Computed values

Calculations on an In atom (neighbours O at 2.07, 2.19, 2.22 and 2.60 Å; nearest metal Ga at 2.89 Å; 3.34 Å from the defect) with the most spin in its sphere at an O vacancy holding one H (charge 0; as H on metal; the missing O was bonded to 3 In; nearest metals In at 1.9 Å, In at 2.1 Å, Ga at 3.2 Å, In at 3.3 Å and In at 3.5 Å) in amorphous In-Ga oxide (In:Ga = 1:1) with r2SCAN (remark: not checked against measurements; a learned potential made the glass; it may ionize in a larger cell; this method's Ga and In couplings were 30 to 70% too small in two measured radicals; the isotropic part lacks core polarization; this form is never the stable one in HSE06) yield an isotropic ¹¹⁵In hyperfine coupling of 7643 MHz, a principal ¹¹⁵In hyperfine value (smallest in size) of 7577 MHz, a principal ¹¹⁵In hyperfine value (middle in size) of 7579 MHz and a principal ¹¹⁵In hyperfine value (largest in size) of 7773 MHz.

Calculations on aqueous-phase scission of the silicon–oxygen bond in Si(OSiH$_3$)(OH)$_2$-OSiH$_3$ (a molecular model for SiO$_2$) by HF (no further explicit waters, etchant at 1 mol/L, associative path) with PBE0-D3(BJ)/SMD//B3LYP-D4 (remark: this method missed its lab check) yield a Gibbs energy barrier at 25 °C (largest rise from the reactants or any minimum reached first) of 102.6 kJ/mol and a log10 of the Eyring rate per bond in s⁻¹ (25 °C, 1 mol/L of etchant) of -5.2.

With HSE06, we obtain for H-decorated O vacancy near the interface of amorphous HfO$_2$ on amorphous In$_3$GaZn$_2$O$_8$ (0.5 Å into the a-In$_3$GaZn$_2$O$_8$ from interface 1) (remark: one site in one model; the passivant doesn't stay bonded at the defect; not checked against measurements) a binding energy (positive if bound) relative to interstitial H 6.3 Å into the amorphous In3GaZn2O8 (Fermi level at the CBM of amorphous In3GaZn2O8) of -0.15 eV.

Calculations on interstitial H near the interface of Al2O3 on GaN(0001) (4.6 Å into the amorphous Al2O3 from interface 2, the N face, (000-1), of GaN against Al2O3, bonded to 1 O at charge +1, bonded to 1 Al at charge -1) with r2SCAN (remark: one site in one model; a metastable level in HSE06; the same calculation in HSE06 missed its lab check) yield a transition level above valence band of GaN (0/-1) of 0.61 eV.

With r2SCAN+rVV10//rev-vdW-DF2, we obtain for MoOBr$_4$* → MoOBr$_3$* + Br* on Mo(111) (remark: the same calculation in rev-vdW-DF2 missed its lab check; no saddle, as the path falls straight to the products; a reactant or product has no intact minimum; further bonds break past the saddle) an energy of the proposed path's top relative to the gas-phase reactant of -8.27 eV.

With rev-vdW-DF2, we obtain for the reaction Mo(HF)NF2* → MoNF2* + HF* on Mo/N-terminated β-Mo2N(001) (remark: this method missed its lab check) an activation barrier from the adsorbed reactant of 0.30 eV.

Calculations on the gas-phase dissociative electron attachment e⁻ + AlH3(AsH3) → AlH2(AsH3) + H⁻ with r2SCAN-D4//ωB97X-D3(BJ) (remark: not checked against measurements) yield a thermochemical threshold energy at 0 K of 2.71 eV.

With RPBE ΔSCF on r2SCAN+rVV10 geometries, we obtain for a C atom (bonded to 2 H, C and Si) of intact adsorbed Si(nPr)(OMe)3 on bare Cu(111) (coverage 0.67 per nm²) (remark: not checked against measurements; the hole is probably overscreened in this small cell) a core-level C 1s binding-energy shift (relative to C bonded to 2 H, C and Si in gaseous Si(nPr)(OMe)3, after adding the adsorbate-free surface's work function) of -0.09 eV.

Calculations on Gd/Nb co-substituted Hf$_{0.5}$Zr$_{0.5}$O$_2$ (monoclinic, P21/c) with cation fractions of 12.5% and 12.5%, respectively (0 GPa, Hf$_{12}$Zr$_{12}$Gd$_4$Nb$_4$O$_{64}$ quasirandom supercell, single configuration) with PBEsol (remark: not checked against measurements) yield a shortest edge of the pseudocubic cell of 5.134 Å, a middle edge of the pseudocubic cell of 5.227 Å and a longest edge of the pseudocubic cell of 5.300 Å.

Calculations on Hf$_{0.5}$Zr$_{0.5}$O$_2$ (polar orthorhombic, No. 29) doped with Nb on 12.5% of cation sites and N on 6.25% of anion sites (σ = 0, Hf$_{14}$Zr$_{14}$Nb$_4$O$_{60}$N$_4$ SQS (one configuration), monodomain, direction 1 = longest axis, direction 3 = +P defined from the fluorite structure) with PBEsol (remark: not checked against measurements) yield an elastic constant C11 of 376 GPa, an elastic constant C22 of 389 GPa, an elastic constant C33 of 386 GPa, an elastic constant C23 of 133 GPa, an elastic constant C13 of 114 GPa and an elastic constant C12 of 144 GPa.

Calculations on an O atom (bonded to 1 In, 1 Ga and 1 Zn at 1.82 to 2.16 Å) in amorphous multicomponent oxide with In, Ga and Zn cations in a mole ratio of 1:3:2 (pristine, quenched model 3) with LAK on r2SCAN geometries (remark: such values missed their lab check; a learned potential made the glass) yield a quadrupole coupling C_Q of ¹⁷O of 4.54 MHz.

With r2SCAN+rVV10, we obtain for the reaction C3H9OSi* + H2O → C3H10OSi + OH* at a full inhibitor layer of methoxytrimethylsilane (bound by SiMe3(OMe) + H* → SiC3H9* + CH4O; 2.5 per nm²) on a-HfO$_2$ with an OH site density of 6.7 sites/nm² (cell footprint 1.19 nm²) (remark: one patch of a glass that a learned potential made) a length of the new O-Hf bond in the product of 1.95 Å.

With PBE0-D3(BJ), we obtain for the gas-phase reaction Ge2H6 + H2O → GeH3(OH) + GeH4 a magnitude of the transition state's imaginary frequency of 341 cm-1, a O-H distance in the transition state (breaking bond) of 1.052 Å, a Ge-Ge distance in the transition state (breaking bond) of 3.018 Å, a Ge-H distance in the transition state (forming bond) of 2.114 Å and a Ge-O distance in the transition state (forming bond) of 2.004 Å.

Calculations on the gas-phase reaction SiBr(NMe2)3 → SiBr(NMe2)2 + NMe2 with ωB97M-V//PBE0-D3(BJ) (remark: not checked against measurements) yield a bond dissociation enthalpy at 298 K of 412.3 kJ/mol, a Gibbs energy of reaction at 298 K and 1 bar of 355 kJ/mol, a Gibbs energy of reaction at 500 K and 1 bar of 315 kJ/mol and a Gibbs energy of reaction at 700 K and 1 bar of 275 kJ/mol.

Calculations on the Σ13 (001) twist grain boundary in fcc Rh with r2SCAN (remark: this method missed its lab check) yield a grain boundary energy of 1.195 J/m² and an excess volume per area of 0.24 Å.

Calculations on aluminium oxide (space group R$\bar{3}$c) (corundum-type, isotropic in-plane tensile strain in (11$\bar{2}$0), zero stress normal to the plane) with r2SCAN (remark: past the first instability in r2SCAN) yield a volume change (at 10% biaxial strain) of 14.1 %, a volume change (at 12% biaxial strain) of 16.7 %, a volume change (at 14% biaxial strain) of 19.4 % and a volume change (at 16% biaxial strain) of 21.8 %.

With r2SCAN+rVV10, we obtain for the reaction Si2H6(g) → Si2H5* + H* (dissociative adsorption) at two bonded surface atoms (bare Si and bare Si) on otherwise hydrogen-covered silicon (110) surface (cell cross-section 1.25 nm² parallel to the surface) (remark: not checked against measurements) an adsorption energy before reaction (negative if bound) of -0.51 eV and a reaction energy (from the separated reactants to the product) of -2.43 eV.

With scalar-relativistic r2SCAN, we obtain for the Ni + Zn system (two neutral atoms in free space) (Zn → Ni (at rest), vs. E$_{lab}$, classical scattering on the repulsive part of V(r), lowest state found) (remark: not checked against measurements) a nuclear stopping cross section (at 211 eV) of 367 eV Å², a nuclear stopping cross section (at 634 eV) of 689 eV Å², a nuclear stopping cross section (at 2114 eV) of 1210 eV Å² and a nuclear stopping cross section (at 6342 eV) of 1870 eV Å².

Calculations on initially clean Al(110) after adsorption of 8.9 I atoms per nm² (simulation cell with a 0.90 nm² cross-section parallel to the surface) with RPBE//r2SCAN+rVV10 (remark: a rebuilt layer, which a real surface needn't reach; r2SCAN+rVV10 missed its lab check on level shifts) yield a work function of 5.14 eV and a change in work function from the unmodified surface of 1.11 eV.

With r2SCAN, we obtain for an O atom (bonded to 1 In, 1 Ga and 1 Zn; 3.49 Å from the defect) at an O vacancy (charge 0; the missing O was bonded to 1 In, 1 Ga and 1 Zn; nearest metals Ga at 1.7 Å, In at 1.8 Å, Zn at 2.5 Å, Zn at 3.3 Å and Zn at 3.5 Å) in amorphous multicomponent oxide with In, Ga and Zn cations in a mole ratio of 1:3:6 (remark: such values missed their lab check; a learned potential made the glass) a quadrupole coupling C_Q of ¹⁷O of 4.84 MHz and a field-gradient asymmetry η of 0.74.

Calculations on the reaction Ru(CH3C(CH)C(CH2)CH3)(CO)3* → Ru(CO)3* + CH3C(CH)C(CH2)CH3* on Ru(10-11) with rev-vdW-DF2 (remark: this method puts whole depositions too far uphill; a ligand is bound by another atom than usual) yield a reaction energy (each species adsorbed separately) of -0.28 eV.

Calculations on Pca2₁ HfO$_2$ with Zr on 25% of cation sites, the dopants filling neighbouring cation planes one after another along b (zero stress, Hf$_{24}$Zr$_8$O$_{64}$ supercell, homogeneous switching via Pbcm with O atoms crossing the cation planes) with r2SCAN (remark: the same calculation in r2SCAN+rVV10 missed its lab check; real films switch at far lower fields) yield an intrinsic coercive field from the path's steepest slope (forward) of 17.4 MV/cm and an intrinsic coercive field from the path's steepest slope (backward) of 17.5 MV/cm.

With r2SCAN, we obtain for a Zn atom (bonded to 4 O; 3.08 Å from the defect) at an O vacancy holding one H (charge -1; as H on metal; the missing O was bonded to 1 In, 1 Ga and 1 Zn; nearest metals Ga at 1.4 Å, In at 1.8 Å, Zn at 2.2 Å, In at 3.2 Å and Zn at 3.3 Å) in amorphous multicomponent oxide with In, Ga and Zn cations in a mole ratio of 4:2:3 (remark: such values missed their lab check; a learned potential made the glass; it may ionize in a larger cell; metals trap two of the electrons, and in HSE06 such forms are almost never as stable as charge +1; the sign means little, as η is near 1) a quadrupole coupling C_Q of ⁶⁷Zn of 28.7 MHz and a field-gradient asymmetry η of 0.93.

Calculations on gaseous WCl5(OH2) (name: aquapentachlorotungsten) with B2GP-PLYP-D3(BJ)//ωB97X-D3(BJ) (remark: not checked against measurements) yield a vertical ionization energy of 8.15 eV, a vertical electron affinity of 2.91 eV, an adiabatic electron affinity of 3.21 eV and an anion vertical detachment energy of 3.47 eV.